1. Ca₅MnPb₃ intermetallic (No. 193): DFT (r2SCAN) mean Bader charge (Ca) 1.30 e, mean Bader charge (Mn) -0.22 e, mean Bader charge (Pb) -2.09 e
2. SrZn₂Ga₂ intermetallic (No. 139): DFT (r2SCAN) mean Bader charge (Sr) 1.36 e, mean Bader charge (Zn) -0.15 e, mean Bader charge (Ga) -0.53 e
3. lithium yttrium chromium oxide LiYCr₂O₈ (No. 119): DFT (r2SCAN) mean Bader charge (Li) 0.94 e, mean Bader charge (Y) 2.32 e, mean Bader charge (Cr) 2.20 e, mean Bader charge (O) -0.96 e
4. Mg₂PdIn intermetallic (No. 194): DFT (r2SCAN) mean Bader charge (Mg) 1.47 e, mean Bader charge (Pd) -2.56 e, mean Bader charge (In) -0.38 e